Computed values

crystal; symmetry; case; theory; remark; result
ordered AlP0.8Sb0.2; Cm; -; DFT (r2SCAN); -; directional harmonic mean hole mass ⟨1/mh*⟩⁻¹ 0.352 m₀
Sr8N4O; F-43m; -; DFT-LDA; -; directional harmonic mean hole mass ⟨1/mh*⟩⁻¹ 0.521 m₀
BaMgLaBiO5; Imm2; -; DFT (r2SCAN); -; directional harmonic mean hole mass ⟨1/mh*⟩⁻¹ 1.733 m₀
ScIn2N3; Immm; -; DFT (PBEsol); -; "directional harmonic mean hole mass ⟨1/mh*⟩⁻¹ 0.427 m₀; Voigt–Reuss–Hill shear modulus 105.2 GPa; aggregate Young's modulus Y (VRH) 266.2 GPa; VRH Poisson's ratio 0.265; polycrystalline P-wave velocity 6.747 km/s"
AlNbO4; I41md; -; r2SCAN+D3(BJ); -; directional harmonic mean hole mass ⟨1/mh*⟩⁻¹ 1.719 m₀
ordered ZnW0.5Mo0.5N2; P-6m2; -; DFT (PBEsol); doubtful: the gap is so narrow that the bands may be inverted; directional harmonic mean hole mass ⟨1/mh*⟩⁻¹ 0.734 m₀
Ba3SrCa2O6; P-62m; -; optB88-vdW; -; directional harmonic mean hole mass ⟨1/mh*⟩⁻¹ 0.901 m₀
ordered Ga0.2Al0.8As0.4Sb0.6; I-4m2; -; r2SCAN-L; -; directional harmonic mean hole mass ⟨1/mh*⟩⁻¹ 0.205 m₀
CsGaSe2; C2/c; -; DFT (r2SCAN); -; directional harmonic mean hole mass ⟨1/mh*⟩⁻¹ 1.538 m₀
InGa5TeSe3S2; Cm; -; r2SCAN+D3(BJ); -; "directional harmonic mean hole mass ⟨1/mh*⟩⁻¹ 0.361 m₀; E_mix (ref. InGa5TeSe5 and InGa5TeS5, both Cm) 0.657 meV per atom"
Sr2SbAsO6; C2/m; -; HSE12s; doubtful; directional harmonic mean hole mass ⟨1/mh*⟩⁻¹ 0.660 m₀
InGaAl2O6; C2/c; -; DFT (PBEsol); -; "directional harmonic mean hole mass ⟨1/mh*⟩⁻¹ 1.001 m₀; Voigt–Reuss–Hill shear modulus 61.00 GPa; aggregate Young's modulus Y (VRH) 155.7 GPa; VRH Poisson's ratio 0.276; polycrystalline P-wave velocity 6.427 km/s"
CdSn3At8; Pm; -; rVV10; doubtful; directional harmonic mean hole mass ⟨1/mh*⟩⁻¹ 0.674 m₀
Al2BiSbO8; Cmmm; -; DFT (PBEsol); -; "directional harmonic mean hole mass ⟨1/mh*⟩⁻¹ 1.299 m₀; Voigt–Reuss–Hill shear modulus 107.0 GPa; aggregate Young's modulus Y (VRH) 272.1 GPa; VRH Poisson's ratio 0.272; polycrystalline P-wave velocity 7.195 km/s"
ScAsS4; P-1; -; r2SCAN+D3(BJ); doubtful; directional harmonic mean hole mass ⟨1/mh*⟩⁻¹ 1.590 m₀
Tl6AsPO8; P3; -; DFT (PBEsol); -; "directional harmonic mean hole mass ⟨1/mh*⟩⁻¹ 1.321 m₀; E_mix (ref. Tl3PO4 and Tl3AsO4, both P63) 0.080 meV per atom"
Sc2SiO5; I41/amd; -; DFT (r2SCAN); -; "directional harmonic mean hole mass ⟨1/mh*⟩⁻¹ 1.735 m₀; Voigt–Reuss–Hill shear modulus 96.26 GPa; aggregate Young's modulus Y (VRH) 244.6 GPa; elastic constant C11 358.2 GPa; elastic constant C12 120.2 GPa; elastic constant C13 113.0 GPa"
pyrophyllite dehydroxylate (Al2Si4O11); -; -; r2SCAN+D3(BJ); -; directional harmonic mean hole mass ⟨1/mh*⟩⁻¹ 4.063 m₀
ordered W0.5Mo0.5S2; Pc; -; GLLB-SC; -; directional harmonic mean hole mass ⟨1/mh*⟩⁻¹ 0.811 m₀
LuScC3N6; R3; -; r2SCAN+rVV10; -; directional harmonic mean hole mass ⟨1/mh*⟩⁻¹ 1.079 m₀
gamma-InSe; R3m; atomically thin sheet, 1L; r2SCAN+D3(BJ); -; directional harmonic mean hole mass ⟨1/mh*⟩⁻¹ 4.078 m₀
wolframite-type GaTaO4; P2/c; -; DFT (r2SCAN); doubtful; directional harmonic mean hole mass ⟨1/mh*⟩⁻¹ 2.117 m₀
K2SiAsP; Ima2; -; DFT (PBEsol); -; "directional harmonic mean hole mass ⟨1/mh*⟩⁻¹ 0.839 m₀; Voigt–Reuss–Hill shear modulus 12.15 GPa; aggregate Young's modulus Y (VRH) 31.32 GPa; max. Γ phonon freq. (computed cell) 470.1 cm^-1; E_mix (ref. K2SiP2 and K2SiAs2, both Ibam) 2.836 meV per atom; VRH Poisson's ratio 0.289"
Sb2S2Te; R3m; atomically thin sheet, 1L; r2SCAN+D3(BJ); -; directional harmonic mean hole mass ⟨1/mh*⟩⁻¹ 0.541 m₀
SnO2; P63/mmc; -; EV93; doubtful; directional harmonic mean hole mass ⟨1/mh*⟩⁻¹ 3.707 m₀
ordered Cs0.5Rb0.5KPtTe2; C2; -; SOGGA11; doubtful; directional harmonic mean hole mass ⟨1/mh*⟩⁻¹ 1.112 m₀
Ga5BN6; P-62m; -; mTASK; -; directional harmonic mean hole mass ⟨1/mh*⟩⁻¹ 1.940 m₀
Cu3VSTe3; R3m; -; DFT (r2SCAN); -; "directional harmonic mean hole mass ⟨1/mh*⟩⁻¹ 0.385 m₀; Voigt–Reuss–Hill shear modulus 23.05 GPa; aggregate Young's modulus Y (VRH) 57.49 GPa; elastic constant C11 75.70 GPa; elastic constant C12 25.83 GPa; elastic constant C13 20.47 GPa"
Cd4ZnSeTe4; R3m; -; DFT (r2SCAN); -; directional harmonic mean hole mass ⟨1/mh*⟩⁻¹ 0.222 m₀
Mg3Cd3SSe5; Cm; -; DFT (r2SCAN); -; "directional harmonic mean hole mass ⟨1/mh*⟩⁻¹ 0.486 m₀; Voigt–Reuss–Hill shear modulus 16.51 GPa; aggregate Young's modulus Y (VRH) 44.83 GPa; E_mix (ref. Cd6SSe5 and Mg6SSe5, both P31m) 5.646 meV per atom; VRH Poisson's ratio 0.358; polycrystalline P-wave velocity 4.159 km/s"
BeZn4Se3Te2; Imm2; -; r2SCAN+SOC; -; directional harmonic mean hole mass ⟨1/mh*⟩⁻¹ 0.276 m₀
Al2Ga3P2As3; Cm; -; DFT (r2SCAN); -; "directional harmonic mean hole mass ⟨1/mh*⟩⁻¹ 0.329 m₀; E_mix (ref. Al5P2As3 and Ga5P2As3, both Imm2) 1.224 meV per atom"